LAK + Boltzmann transport with a constant mean free path run on rhombohedral InMo6S8 [R-3], r2SCAN-relaxed structure (remark: not checked against measurements) finished: transverse orbital magnetoresistance Δρ/ρ (averaged over three axes, with field times mean free path at 100 T nm) = 1.3 %, transverse orbital magnetoresistance Δρ/ρ (averaged over three axes, with field times mean free path at 1000 T nm) = 42 %, longitudinal orbital magnetoresistance Δρ/ρ (averaged over three axes, with field times mean free path at 100 T nm) = 0.72 %, longitudinal orbital magnetoresistance Δρ/ρ (averaged over three axes, with field times mean free path at 1000 T nm) = 17 %
GGA-PBEsol run on Pca2₁ HfO2 with 6.25% Gd on cation sites, compensated by vacancies on 1.56% of O sites, (111) film, +2% epitaxial strain, one Hf30Gd2O63 SQS supercell (remark: not checked against measurements) finished: lattice constant a = 5.288 Å, lattice constant b = 5.080 Å, lattice constant c = 5.107 Å
HSE06 hybrid DFT run on 4H-SiC [P63mc], Fe on C's site, on the 2a site with 4 Si neighbours at a mean 1.89 Å (remark: a further charge may be stable; this method missed its lab check) finished: highest stable charge = 3 e
PBEsol (partly with r²SCAN force constants) + T-matrix and Boltzmann transport run on zinc-blende boron phosphide, carbon interstitial defect (C_i), charge state +1, 1 unpaired electron, free-carrier scattering neglected, defect concentration 1 × 10²⁰ cm⁻³ (remark: the same calculation in r2SCAN missed its lab check on dopants that give free carriers; leaves out scattering by the defect's spin or reorientation; from a small supercell, whose images affect the defect strongly) finished: reduction of the lattice thermal conductivity at 300 K = 64 %, added thermal resistivity at 300 K = 3.6 m K/kW
PBEsol on rescaled r²SCAN geometries run on cubic nickel monoaluminide [Pm-3m], freestanding [110]-oriented nanowire, 0.47 nm in diameter,, modeled as a periodic Al3Ni3 cell of 6 atoms (remark: functionals differ widely on its moments; its moments gain little, and may vanish with more k-points) finished: density of states at the Fermi level = 0.733 states/(eV atom)
vdW-DF2 run on atomic H adsorbed on TiN(111), with a full layer of NH in the places of the next N, coverage 1.08 per nm² (remark: not checked against measurements; an idealized termination) finished: adsorption energy (negative if bound) = -2.01 eV, adsorption energy (against half a free H2 molecule) = 0.44 eV
HSE06-D3(BJ)//r²SCAN+rVV10 run on H-terminated Si(111) (one H per surface Si atom), etch step (*Si)SiCl3 + H2O(g) → *SiH + SiCl3(OH)(g) (H2O breaking the last Si-Si back bond), in-plane cell area of 1.15 nm² (remark: r2SCAN+rVV10 missed its lab check on barriers) finished: activation barrier (from the adsorbed state) = 1.87 eV, transition-state energy (relative to the separated reactants) = 1.68 eV, reverse barrier (from the adsorbed products) = 2.37 eV, overall barrier (largest rise from any state to a later one, desorption included) = 1.87 eV
binary-encounter-Bethe (BEB) theory on Hartree-Fock orbitals with an ωB97M-V threshold run on gaseous CrI, name: chromium monoiodide (remark: not checked against measurements; its ionization threshold is unsure; Hartree-Fock's electronic state may differ from DFT's) finished: total electron-impact ionization cross section at 8 eV = 0.00379 Å², total electron-impact ionization cross section at 10 eV = 0.528 Å², total electron-impact ionization cross section at 12 eV = 1.88 Å², total electron-impact ionization cross section at 15 eV = 3.81 Å², total electron-impact ionization cross section at 20 eV = 6.13 Å², total electron-impact ionization cross section at 30 eV = 8.50 Å²
r2SCAN meta-GGA run on amorphous-phase InGaZnO4, O atom (bonded to 2 In and 1 Ga; 3.66 Å from the defect) at an O vacancy (charge +2; the missing O was bonded to 1 In, 1 Ga and 1 Zn; nearest metals In at 1.7 Å, Zn at 2.1 Å, Zn at 3.0 Å, Ga at 3.1 Å and Ga at 3.4 Å) (remark: not checked against measurements; a learned potential made the glass; includes a lasting rearrangement of the glass; without the cell's charged background, about 0.2 eV higher per unit of positive charge; with the core hole its sign may differ) finished: initial-state O 1s binding-energy shift (relative to its element's mean in the defect-free film) = 0.03 eV, initial-state O 1s binding-energy shift (relative to the same atom without the defect) = -0.23 eV
B2GP-PLYP-D3(BJ)//ωB97X-D3(BJ) run on gas-phase dissociative ionization e⁻ + SiH3(hmds) → SiH3⁺ + hmds + 2 e⁻, hmds: bis(trimethylsilyl)amido (remark: not checked against measurements) finished: thermochemical threshold energy at 0 K = 12.65 eV
HSE06 on r²SCAN geometries run on a-Ga-Zn-O (cation ratio Ga:Zn = 1:1), Ga atom (bonded to 4 O; 3.74 Å from the defect) at an O vacancy (charge 0; the missing O was bonded to 2 Ga and 1 Zn; nearest metals Zn at 1.6 Å, Ga at 1.6 Å, Ga at 2.7 Å, Zn at 3.7 Å and Ga at 3.7 Å) (remark: such values missed their lab check; a learned potential made the glass) finished: quadrupole coupling C_Q of ⁷¹Ga = -16.5 MHz
r2SCAN meta-GGA run on a-In-Zn-O (cation ratio In:Zn = 5:1), In atom (with a share of the trapped electrons; neighbours O at 2.12, 2.16 and 2.32 Å; nearest metal In at 2.82 Å; 2.87 Å from the defect) at interstitial H (charge -1; as a hydroxyl; nearest metals In at 2.4 Å, In at 2.6 Å, In at 2.6 Å, In at 2.9 Å and In at 3.0 Å) (remark: not checked against measurements; a learned potential made the glass; it may ionize in a larger cell; metals trap two of the electrons, and in HSE06 such forms are almost never as stable as charge +1; includes a lasting rearrangement of the glass; without the cell's charged background, about 0.2 eV higher per unit of positive charge; with the core hole its sign may differ) finished: initial-state In 1s binding-energy shift (relative to its element's mean in the defect-free film) = 0.38 eV, initial-state In 1s binding-energy shift (relative to the same atom without the defect) = 0.34 eV
scalar-relativistic MP2 run on an isolated pair of neutral Na and Si atoms, lowest electronic state found, relative to the separate atoms (remark: not checked against measurements) finished: interaction energy (2.4 Å apart) = -1.227 eV
r2SCAN meta-GGA run on polar orthorhombic (space group No. 29) ZrO2 co-substituted with Gd (12.5% of cation sites) and Si (6.25% of cation sites) plus compensating O-site vacancies (3.12% of O sites), stress-free, one Zr26Gd4Si2O62 SQS, monodomain, 1 = long axis, 3 = polarization direction with fluorite as the nonpolar reference (remark: not checked against measurements; the polar phase is strongly distorted; functionals disagree widely) finished: piezoelectric constant d33 = -2.1 pm/V, piezoelectric constant d33,f of a clamped film (along c) = -2.67 pm/V
GGA-PBEsol run on TiO2 in the anatase structure, stress-free, space group I41/amd, the ideal anatase cell's axes a ≤ b, single domain at 0 K and fixed strain (remark: the same calculation in r2SCAN+rVV10 missed its lab check) finished: permittivity between fields of ±1 MV/cm (along b) = 62.6, polarization induced by 1 MV/cm (along b) = 5.45 μC/cm², energy density stored at 1 MV/cm (along b) = 2.73 J/cm³
r²SCAN+rVV10 run on amorphous Al2O3 with 7.2 OH/nm², reaction [C4H9O3P]H* + MoCl5 → [C4H9O3P]MoCl4* + HCl at a full inhibitor layer of butylphosphonic acid (bound by BuPO3H2 + OH* → PC4H10O3* + H2O; 5.4 per nm²), supercell area of 1.11 nm² (remark: not checked against measurements; from a constrained structure, not a true saddle; one patch of a glass that a learned potential made; the reference layer relaxed to a lower form; the slab has a lower form; the true top may be higher) finished: transition-state energy (relative to the separated reactants) = 1.11 eV, activation barrier (from the adsorbed state) = 1.63 eV